First-principles data

With HISS, we obtain for interstitial Au in diamond cubic Si (space group Fd-3m) (net spin 0 μB at charge +1 and 1 μB at charge 0) (remark: one charge is never the lowest (negative U); such values missed their lab check) a Franck–Condon relaxation energy in charge state +1 after a vertical transition from charge state 0 of 0.16 eV.
Calculations on an Ag-on-Hf substitution in baddeleyite-type hafnium oxide (spin state with total moment 1 μB for defect charge 0 and 0 μB for defect charge -1) with DD-r2SCAN (remark: one charge is never the lowest (negative U); such values missed their lab check) yield a Franck–Condon relaxation energy in charge state 0 after a vertical transition from charge state -1 of 1.31 eV, a mean number of phonons emitted (Huang–Rhys factor) on relaxing in charge state 0 from the charge -1 geometry of 41, an effective phonon frequency ħΩ for charge state 0 in the 0/-1 configuration coordinate diagram of 27 meV, a Franck–Condon relaxation energy in charge state -1 after a vertical transition from charge state 0 of 1.50 eV, a mean number of phonons emitted (Huang–Rhys factor) on relaxing in charge state -1 from the charge 0 geometry of 45 and an effective phonon frequency ħΩ for charge state -1 in the 0/-1 configuration coordinate diagram of 29 meV.
With HSE06 hybrid DFT, we obtain for a Li-on-Zr substitution in monoclinic zirconia (space group P21/c) (spin state with total moment 1 μB for defect charge 0 and 0 μB for defect charge -1) (remark: such values missed their lab check) a Franck–Condon relaxation energy in charge state 0 after a vertical transition from charge state -1 of 1.43 eV, a mean number of phonons emitted (Huang–Rhys factor) on relaxing in charge state 0 from the charge -1 geometry of 36, an effective phonon frequency ħΩ for charge state 0 in the 0/-1 configuration coordinate diagram of 35 meV, a Franck–Condon relaxation energy in charge state -1 after a vertical transition from charge state 0 of 1.59 eV, a mean number of phonons emitted (Huang–Rhys factor) on relaxing in charge state -1 from the charge 0 geometry of 40 and an effective phonon frequency ħΩ for charge state -1 in the 0/-1 configuration coordinate diagram of 36 meV.
With DD-r2SCAN, we obtain for an interstitial Ru atom in sapphire (alumina) (net magnetization 1 μB (q = +3), 0 μB (q = +2), metastable geometry for q = +2) (remark: such values missed their lab check) a Franck–Condon relaxation energy in charge state +3 after a vertical transition from charge state +2 of 1.13 eV, a mean number of phonons emitted (Huang–Rhys factor) on relaxing in charge state +3 from the charge +2 geometry of 13, an effective phonon frequency ħΩ for charge state +3 in the +3/+2 configuration coordinate diagram of 79 meV, a Franck–Condon relaxation energy in charge state +2 after a vertical transition from charge state +3 of 1.15 eV, a mean number of phonons emitted (Huang–Rhys factor) on relaxing in charge state +2 from the charge +3 geometry of 13 and an effective phonon frequency ħΩ for charge state +2 in the +3/+2 configuration coordinate diagram of 79 meV.
Calculations on As on Si's site next to a vacancy of O in α-quartz SiO2 (space group P3221) (net spin 1 μB at charge 0 and 0 μB at charge -1) with r2SCAN meta-GGA (remark: such values missed their lab check) yield a Franck–Condon relaxation energy in charge state 0 after a vertical transition from charge state -1 of 1.51 eV, a mean number of phonons emitted (Huang–Rhys factor) on relaxing in charge state 0 from the charge -1 geometry of 53, an effective phonon frequency ħΩ for charge state 0 in the 0/-1 configuration coordinate diagram of 23 meV, a Franck–Condon relaxation energy in charge state -1 after a vertical transition from charge state 0 of 1.57 eV, a mean number of phonons emitted (Huang–Rhys factor) on relaxing in charge state -1 from the charge 0 geometry of 52 and an effective phonon frequency ħΩ for charge state -1 in the 0/-1 configuration coordinate diagram of 25 meV.
Calculations on a P-on-N substitution in β-silicon nitride (3-fold Si-coordinated N site, mean distance 1.74 Å, total magnetic moment 0 μB for q = 0 and 1 μB for q = -1) with r2SCAN meta-GGA (remark: one charge is never the lowest (negative U); from an extrapolated curve; such values missed their lab check) yield a Franck–Condon relaxation energy in charge state -1 after a vertical transition from charge state 0 of 1.51 eV and a mean number of phonons emitted (Huang–Rhys factor) on relaxing in charge state -1 from the charge 0 geometry of 28.
Calculations on a complex of a C monovacancy and a Mg-on-Si substitution in 4H-silicon carbide (C on h and Si on k, m = 1 μB at charge -1, m = 0 μB at charge -2, q = -1 in a metastable configuration) with HISS (remark: such values missed their lab check) yield a Franck–Condon relaxation energy in charge state -1 after a vertical transition from charge state -2 of 0.51 eV, a mean number of phonons emitted (Huang–Rhys factor) on relaxing in charge state -1 from the charge -2 geometry of 10, an effective phonon frequency ħΩ for charge state -1 in the -1/-2 configuration coordinate diagram of 45 meV, a Franck–Condon relaxation energy in charge state -2 after a vertical transition from charge state -1 of 0.44 eV, a mean number of phonons emitted (Huang–Rhys factor) on relaxing in charge state -2 from the charge -1 geometry of 8.6 and an effective phonon frequency ħΩ for charge state -2 in the -1/-2 configuration coordinate diagram of 45 meV.
With DD-r2SCAN, we obtain for a Ru-on-Ga substitution in gallium nitride (net magnetization 3 μB (q = 0), 4 μB (q = -1), metastable geometry for q = 0) (remark: a lower electronic state was found; the spin is unsure; such values missed their lab check) a Franck–Condon relaxation energy in charge state 0 after a vertical transition from charge state -1 of 0.75 eV, a mean number of phonons emitted (Huang–Rhys factor) on relaxing in charge state 0 from the charge -1 geometry of 25, an effective phonon frequency ħΩ for charge state 0 in the 0/-1 configuration coordinate diagram of 26 meV, a Franck–Condon relaxation energy in charge state -1 after a vertical transition from charge state 0 of 0.80 eV, a mean number of phonons emitted (Huang–Rhys factor) on relaxing in charge state -1 from the charge 0 geometry of 25 and an effective phonon frequency ħΩ for charge state -1 in the 0/-1 configuration coordinate diagram of 27 meV.
With HSE06 hybrid DFT, we obtain for a complex of a single vacancy and substitutional Ge in diamond (carbon) (spin state with total moment 1 μB for defect charge +1 and 2 μB for defect charge 0) (remark: such values missed their lab check) a Franck–Condon relaxation energy in charge state +1 after a vertical transition from charge state 0 of 0.06 eV, a mean number of phonons emitted (Huang–Rhys factor) on relaxing in charge state +1 from the charge 0 geometry of 0.56, an effective phonon frequency ħΩ for charge state +1 in the +1/0 configuration coordinate diagram of 114 meV, a Franck–Condon relaxation energy in charge state 0 after a vertical transition from charge state +1 of 0.07 eV, a mean number of phonons emitted (Huang–Rhys factor) on relaxing in charge state 0 from the charge +1 geometry of 0.56 and an effective phonon frequency ħΩ for charge state 0 in the +1/0 configuration coordinate diagram of 118 meV.